Fe6ZnGe (space group P4/mmm), +0.8% biaxial strain in the (001) plane / r2SCAN / lattice constant a 3.670 Å / lattice constant c 7.171 Å / density 8.134 g/cm³ / mean distance to the nearest neighbour 2.562 Å / shortest distance from Ge to its first shell of neighbours 2.571 Å / longest distance from Ge to its first shell of neighbours 2.595 Å
AlB2-type scandium diboride / LDA / density of states within about 0.4 eV of the Fermi level 0.293 states/eV per atom
Ca2FeCo3Si2P2 (space group C2), +2.4% biaxial strain in the (001) plane / LAK / computed band gap 0.00 eV
clausthalite (lead(II) selenide), +5.4% shear strain between [001] and [110] / HSE06 / mean distance to the nearest neighbour 3.086 Å / shortest distance from Se to its first shell of neighbours 3.086 Å / longest distance from Se to its first shell of neighbours 3.087 Å
WMoSn (space group I4/mmm, No. 139), -0.5% biaxial strain in the (001) plane / CHGNet 0.3.0 (machine-learned potential) (remark: doubtful: it relaxed to a cell whose proportions differ from the given one's by over 8%) / lowest optical phonon at the zone centre (negative if imaginary) 36.01 cm⁻¹
CSi9 (space group I-4, No. 82) / B1WC / computed smallest direct gap 1.855 eV
Sc2BiAsO6 (space group R3m, No. 160) / r2SCAN+D3(BJ) / computed smallest direct gap 4.193 eV
NbNiCuAl (space group F-43m, No. 216) / r2SCAN / energy of formation -0.30 eV/atom
HfAuCu4 (space group F-43m, No. 216) / PBEsol / density of states within about 0.2 eV of the Fermi level 0.526 states/eV per atom / shear modulus (Hill average) 78.64 GPa / Young's modulus (Hill average) 205.6 GPa / elastic constant C11 271.4 GPa / elastic constant C12 130.8 GPa / elastic constant C44 84.78 GPa
Co4CuAgAl2 (space group Cmmm), +4.5% biaxial strain in the (001) plane / PET-OMat-S (machine-learned potential) (remark: without LO-TO splitting) / top optical phonon 347 cm-1
AuGaSn (space group F-43m, No. 216) / r2SCAN+rVV10 / density of states within about 0.2 eV of the Fermi level 0.305 states/eV per atom / mean Fermi velocity 11.27 10⁵ m/s / Drude plasma energy (mean over directions) 6.994 eV / resistivity times mean free path, ρλ (mean over directions) 12.20 10⁻¹⁶ Ω m²
Na2BiInS4 (space group P2/m) / r2SCAN / density 4.591 g/cm³ / mean distance to the nearest neighbour 2.753 Å / lattice constant a 6.843 Å / lattice constant b 3.931 Å / lattice constant c 7.070 Å / β of the conventional cell 108.7 °
TaMo3CN3 (space group P3m1, No. 156) / HSE06 / computed band gap 0.00 eV
SrZnSi2N4 (space group I-4, No. 82) / r2SCAN / computed band gap 2.28 eV
sulfuric anhydride (SO3) (space group P2_1/c, No. 14), +2% biaxial strain in the (010) plane / GW (G0W0 from HSE06) / computed smallest direct gap 9.827 eV
WTiSiGe3 (space group Amm2, No. 38) / PBEsol / phonon-limited resistivity at 300 K 14.5 μΩ cm